DFT results

A (010) film of HfZrO4 (about 7 Å thick ({100} on the underlying tetragonal axes), with Se for the outermost O) was studied in revTPSS, where its valence band maximum below the vacuum level equals 4.46 eV.
gamma-GeSi2N4 was studied in PET-OMAD-S (machine-learned potential), where its average volume per atom equals 8.8 Å³/atom.
Al3GaAs4 in P-43m, no. 215 was studied in PBE (remark: doubtful), where its ε(0) equals 12.8.
Within SevenNet-0 (machine-learned potential), O3-NaTiO2 is found to have an average volume per atom of 10.9 Å³/atom.
The (0001) surface of C40 NbSi2 in P6422 (6.6 Å film) was studied in PBE, where its D(E) averaged from about 0.2 eV below to about 0.2 eV above EF equals 0.958 states/eV per atom.
Within PBE, a neutral Ga-site vacancy in ScGaN2 in R-3m, no. 166 (under +1% of biaxial strain in the (0001) plane ({111} on the underlying cubic axes), 28-atom cell) (remark: doubtful) is found to have a total magnetic moment per cell of 0.481 μB and a maximum atom-resolved spin moment of 0.049 μB.
WTiO4(100) surface in I-4m2, no. 119 (3.9 Å film) was studied in PBE, where its D(E) averaged from about 0.2 eV below to about 0.2 eV above EF equals 0.509 states/eV per atom.
Within PET-OMat-S (machine-learned potential), a neutral Mo-site vacancy in a sheet of MoSTe (under +1% of biaxial strain in its plane, 36-atom cell, from the pure elements) is found to have a formation enthalpy of 3.82 eV.
Within PBEsol, InAl2As3(100) surface in I-4m2, no. 119 (6.2 Å film) is found to have a γ_surf of 0.76 J m-2.
Within PBE, AlB2-type ScB2 is found to have a D(E) averaged from about 0.4 eV below to about 0.4 eV above EF of 0.297 states/eV per atom.
Sc2O3 in P-3m1 was studied in HSE06, where its calculated minimum direct energy gap equals 5.704 eV. As measured, Sc2O3 (Ia-3) has a band gap of 5.7 eV.
Within PBE+D3, In(10-10) surface in P63/mmc, no. 194 (14.5 Å film) is found to have a work function of 3.80 eV. Experiment gives In (tetragonal, In type, I4/mmm) a work function of 4.08 eV.
Within PBEsol, a neutral As-site vacancy in GaAlPAs in Pmm2, no. 25 (32-atom cell) (remark: doubtful: the moment doesn't fit the electron count, so bands are partly filled on this k-mesh) is found to have a calculated E_LUMO − E_HOMO of 0.000 eV.
Fe3Co2(0001) surface in R-3m, no. 166 (8.2 Å film) was studied in LDA, where its work function equals 4.22 eV.
Zn substituting for Al (next to 9 Al and 2 Ru) in RuCuAl12 in Amm2 (1 in 48) was studied in PBE (remark: doubtful: it includes the strain energy of another functional's geometry), where its substitution energy E_sub equals 0.17 eV.
A sheet of PbF4 in I4/mmm, no. 139 (3 layers) was studied in r²SCAN+D3(BJ), where its energy of cleavage equals 0.39 J m-2.